rev-vdW-DF2 on r2SCAN+rVV10 geometries run on amorphous phase of HfSiO4, reaction Hf-O + H2 → Hf-H + H-O of one molecule with one Hf-O bond, one scissile bond of 2.1 Å selected for a low-lying transition state, with 5 O around the target Hf and 3 Hf around the leaving O, whose other bonds are at 97° and 108° to it (remark: the same calculation in r2SCAN+rVV10 missed its lab check on reaction energies; a learned potential made the glass; the search is unsure in glasses with a metal; the attacked bond doesn't fully break) finished: reaction energy relative to the gas-phase molecule and the pristine glass (negative = exothermic) = 0.95 eV
r2SCAN with spin–orbit coupling run on Hf2Ni2Sn (space group P42/mnm), r2SCAN structure finished: ballistic-limit conductance per cross-sectional area, current crossing the (001) plane = 0.310 ×10¹⁵ S/m², ballistic-limit conductance per cross-sectional area, current crossing the (100) plane = 0.214 ×10¹⁵ S/m², ballistic-limit conductance per cross-sectional area, current crossing the (110) plane = 0.211 ×10¹⁵ S/m², ballistic-limit conductance per cross-sectional area, current crossing the (101) plane = 0.277 ×10¹⁵ S/m², ballistic-limit conductance per cross-sectional area, current crossing the (111) plane = 0.262 ×10¹⁵ S/m²
PBE0-D3(BJ)//ωB97X-D3(BJ) run on gas-phase dissociative electron attachment e⁻ + Ti(OiPr)4 → Ti(OiPr)3 + OiPr⁻ (remark: not checked against measurements) finished: thermochemical onset at 0 K = 2.37 eV
r2SCAN on HSE06 geometries run on diamond cubic Si (space group Fd-3m), C on Si's site next to a vacancy of Si, charge -1, spin 1/2, about Cs symmetry, nucleus: Si with 4 Si at 2.36 Å, 3.8 Å from the atom with the most spin (remark: the isotropic part lacks core polarization) finished: Si-29 contact hyperfine constant = -28.8 MHz, b(²⁹Si) (A∥ = a + 2b) = -4.74 MHz
B2GP-PLYP-D3(BJ)//ωB97X-D3(BJ) run on gas-phase dissociative ionization e⁻ + MoCp(CO)2 → MoCp(CO)⁺ + CO + 2 e⁻ (remark: not checked against measurements) finished: thermochemical onset at 0 K = 8.69 eV
r2SCAN-D4//ωB97X-D3(BJ) run on product complex of the gas-phase reaction WF6 + Si(OH)(OSiH3)3 → W(OSi(OSiH3)3)F5 + HF, singlet; second reactant: a molecular model of a lone silanol; surface modeled: silica (remark: not checked against measurements) finished: ΔH(298 K) relative to separated reactants = -37.1 kJ/mol
PBEsol run on Nb (space group Im-3m), H migration by the interstitial mechanism, path: the lowest for long-range travel (remark: this method makes the host too soft in shear; an unconfirmed saddle; this method missed its lab check) finished: dE_m/dε for in-plane biaxial strain, (110) plane (ε > 0 in tension, min. over orientations) = -45 meV/%, highest slope of migration energy vs. tensile biaxial strain in the (110) plane among hop orientations = 14 meV/%, lower limit over orientations of the slope of hopping barrier versus tensile strain, uniaxial loading along [100] = -31 meV/%, max. dE_m/dε over orientations (uniaxial stress ∥ [100], tensile ε > 0) = 15 meV/%
DD-r2SCAN run on ZnGaInO4 (space group P2/m), O–H complex (O_i–H_i), cation-ordered structure, total magnetic moment 1 μB for q = +2 and 0 μB for q = +1, metastable configuration at q = +1 (remark: the pair isn't bound at some charges; one vibration describes it poorly; from an extrapolated curve; such barriers missed their lab check, and real ones can be far lower) finished: electron capture barrier from Marcus theory (initial charge state +2) = 0.38 eV, classical thermal barrier for hole capture from the 1D configuration-coordinate model, starting charge state +1 = 0.05 eV, ΔE_b for h⁺ capture (Marcus), initial charge state +1 = 0.03 eV